Computed values

At the SevenNet-0 (machine-learned potential) level, CuMn2InTe4 (I-42m) shows a volume of 31.5 Å^3/atom.
According to DFT-HSE06, SrAg₂GeS₃Se (P2₁, monoclinic) has a volume of 23.7 Å^3/atom.